First-principles data

cubic YTiAl₄ [F-43m]
functional: HISS
remark: without LO-TO splitting
highest phonon wavenumber at q = 0 (without LO–TO splitting): 479 cm-1

tetragonal MgAuZn₂ [I4/mmm]
functional: HSE06 hybrid DFT
remark: without LO-TO splitting
highest phonon wavenumber at q = 0 (without LO–TO splitting): 261 cm-1

monoclinic Ru₅Ge [P2/m], +1% uniaxial strain along [010]
functional: r2SCAN meta-GGA
remark: without LO-TO splitting
highest phonon wavenumber at q = 0 (without LO–TO splitting): 244 cm-1

trigonal TiMoS₃Se [P3m1], +2.25% uniaxial strain along [11-20], other dimensions held
functional: r²SCAN+D3(BJ)
remark: without LO-TO splitting
highest phonon wavenumber at q = 0 (without LO–TO splitting): 421 cm-1

LaAlSe2 [Pmn21]
functional: r2SCAN meta-GGA
remark: without LO-TO splitting
highest phonon wavenumber at q = 0 (without LO–TO splitting): 346 cm-1

monoclinic BaAg₂SnS₂Se₂ [C2], +2% biaxial strain in the (001) plane
functional: HSE06 hybrid DFT
remark: without LO-TO splitting
highest phonon wavenumber at q = 0 (without LO–TO splitting): 346 cm-1

cubic BaRaCaSeO₆ [F-43m], on the lattice of BaRaCaTeO6
functional: r2SCAN meta-GGA
remark: without LO-TO splitting
highest phonon wavenumber at q = 0 (without LO–TO splitting): 637 cm-1

rhombohedral Al₂SeS [R3m]
functional: PET-OMAD-S (machine-learned potential)
remark: without LO-TO splitting
highest phonon wavenumber at q = 0 (without LO–TO splitting): 395 cm-1

Zn3In2O6 [R3m], -1.5% biaxial strain in the (0001) plane
functional: PET-OMAD-S (machine-learned potential)
remark: without LO-TO splitting
highest phonon wavenumber at q = 0 (without LO–TO splitting): 758 cm-1

rhombohedral Nb₂WB₆ [R-3m], on the lattice of Mo2WB6
functional: r2SCAN meta-GGA
remark: without LO-TO splitting
highest phonon wavenumber at q = 0 (without LO–TO splitting): 873 cm-1

monoclinic WAlO₄ [C2/m], -2% biaxial strain in the (001) plane
functional: HSE06 hybrid DFT
remark: without LO-TO splitting
highest phonon wavenumber at q = 0 (without LO–TO splitting): 927 cm-1

trigonal Al₆P₅Sb [P3m1]
functional: DFT (PBEsol)
remark: without LO-TO splitting
highest phonon wavenumber at q = 0 (without LO–TO splitting): 462 cm-1